Simulation summary

Q: What does revPBE give for Hf4ZnSn (#12) (+3% (001) biaxial strain, out-of-plane dimension fixed)?
A: The electronic DOS in a window of about ±0.2 eV centered on the Fermi energy is 0.474 states/eV per atom, the strain energy per atom is 27.29 meV/atom and the average in-plane stress (σxx + σyy)/2 (tensile > 0) is 6.356 GPa.

Q: What does DFT (PBEsol) give for Cu3Br2I (I4/mmm) (remark: doubtful)?
A: The electronic DOS in a window of about ±0.2 eV centered on the Fermi energy is 0.183 states/eV per atom.

Q: What does WC give for NbZr2O6 (P-3m1) (+3.6% biaxial strain in the (0001) plane, other dimensions held) (remark: doubtful: the average over energy may be far from the value at the Fermi level itself, and can even change the other way)?
A: The electronic DOS in a window of about ±0.2 eV centered on the Fermi energy is 0.723 states/eV per atom.

Q: What does DFT (PBEsol) give for SRO (SrRuO3) (#140) (+1.2% [100] uniaxial strain)?
A: The electronic DOS in a window of about ±0.2 eV centered on the Fermi energy is 0.561 states/eV per atom, the spin polarization near the Fermi level is -19.88 %, the largest atomic spin magnetic moment is 1.081 μ_B, the strain energy per atom is 0.938 meV/atom and the applied uniaxial stress (σ > 0 for tension) is 2.221 GPa.
When unstrained SrRuO3 (perovskite, Pnma) is measured, the ordered moment is 1.4 μB (for Ru, neutron diffraction).